Compound, Case, Method, Remark, Result
α-quartz SiO₂(0001) with a geminal silanol surface concentration of 9.7 × 10¹⁴ cm⁻², surface O atom (bonded to 2 Si; 2.3 Å below the surface's top heavy atom; one of 7 alike), r²SCAN on r²SCAN+rVV10 geometries, -, ground-state partial charge on O from Bader analysis -1.63 e; atoms-in-molecules (AIM) charge on O with the core vacancy present and its charge counted -0.91 e
amorphous HfO2 with 6.7 OH per nm², "surface O atom (bonded to 2 H and Hf; donating an H bond to Cl, donating an H bond to O; 2.8 Å below the adsorbate-free surface's top heavy atom) beside intact adsorbed TiCl4, coverage 0.84 per nm²", r²SCAN on r²SCAN+rVV10 geometries, "one small patch, and a learned potential made the glass; a bond of the surface opens", ground-state partial charge on O from Bader analysis -1.39 e; atoms-in-molecules (AIM) charge on O with the core vacancy present and its charge counted -0.89 e
amorphous Si₃N₄ with areal densities of 4.3 × 10¹⁴ NH₂/cm² and 4.3 × 10¹⁴ NH/cm², "O atom (in O2; bonded to O, and to Si of the surface) of reacted O2 (split into O (on N) and O (on Si)), adsorbate coverage of 0.86 per nm²", r²SCAN on r²SCAN+rVV10 geometries, "one small patch, and a learned potential made the glass; the surface is metastable, as it has a lower form; other products may be lower", ground-state partial charge on O from Bader analysis -0.99 e
hydroxylated (0001) surface of α-Al₂O₃ with a bridging OH density of 15.3 nm⁻², "O atom (bonded to O of the surface; accepting 2 H bonds from O) of adsorbed atomic O, adsorbate coverage of 0.73 per nm²", r²SCAN on r²SCAN+rVV10 geometries, -, ground-state partial charge on O from Bader analysis -0.57 e
monoclinic ZrO₂, "F interstitial neighboring Ge on the Zr site (Fᵢ–Ge_{Zr}), charge -1, on the O site with 3 Zr at 2.05 to 2.16 Å, atom: O with 1 Ge at 1.83 Å and 3 Zr at 2.26 to 2.44 Å, 1.8 Å from the defect", r2SCAN meta-GGA, -, ground-state q_Bader(O) -1.33 e; Bader charge difference Δq of O (defective minus pristine crystal) 0.03 e
non-crystalline InGaZnO₄ carrying 6.9 OH per nm² of surface, "O atom (in C3H8AlO2; bonded to C and Al, and to Ga of the surface) of the adsorbed product of the step O-AlMe(OiPr)* + H2O → O-Al(OH)(OiPr)* + CH4 (earlier: AlMe2(OiPr) monomer binds at O-H and loses Me as CH4), adsorbate coverage of 0.86 per nm²", r²SCAN on r²SCAN+rVV10 geometries, "one small patch, and a learned potential made the glass; the surface is metastable, as it has a lower form; the product may have lower forms", ground-state partial charge on O from Bader analysis -1.32 e; atoms-in-molecules (AIM) charge on O with the core vacancy present and its charge counted -0.78 e; adsorbate Bader electron gain in the core-hole state (overstates charge transfer) 0.21
pristine monoclinic WO₃(001), surface O atom (bonded to 2 W; 2.2 Å below the surface's top heavy atom; one of 8 alike), r²SCAN on r²SCAN+rVV10 geometries, -, ground-state partial charge on O from Bader analysis -1.09 e; atoms-in-molecules (AIM) charge on O with the core vacancy present and its charge counted -0.70 e; max–min spread in initial-state O 1s chemical shifts among like atoms 0.07 eV
monoclinic Ga₂O₃, "Bi on the Ga site (Bi_{Ga}), charge +2, on the Ga site with 6 O at 1.94 to 2.07 Å, atom: O with 2 Ga at 1.89 to 2.01 Å and 1 Bi at 2.07 Å, 2.1 Å from the defect", r2SCAN meta-GGA, -, ground-state q_Bader(O) -1.19 e; Bader charge difference Δq of O (defective minus pristine crystal) 0.11 e
"bare Si(100), with buckled dimers (p(2×2))", "O atom (in C6H15O3Si; bonded to C and Si, and to Si of the surface) of reacted Si(OEt)4 (split into C6H15O3Si (on Si) and C2H5O (on Si)), coverage 0.85 per nm²", r²SCAN on r²SCAN+rVV10 geometries, other products may be lower, ground-state partial charge on O from Bader analysis -1.47 e; atoms-in-molecules (AIM) charge on O with the core vacancy present and its charge counted -0.90 e; adsorbate Bader electron gain in the core-hole state (overstates charge transfer) 0.18
"hydroxylated wurtzite ZnO(0001), with 5.6 bridging OH per nm²", "surface O atom (bonded to 2 Zn, and to In of the adsorbate; 0.2 Å above the adsorbate-free surface's top heavy atom) beside the adsorbed product of the step O-InMe2* + H2O → O-InMe(OH)* + CH4 (earlier: InMe3 binds at O-H and loses Me as CH4), coverage 0.92 per nm²", r²SCAN on r²SCAN+rVV10 geometries, the slab has an unscreened polarization field; the product may have lower forms, ground-state partial charge on O from Bader analysis -1.26 e; atoms-in-molecules (AIM) charge on O with the core vacancy present and its charge counted -0.79 e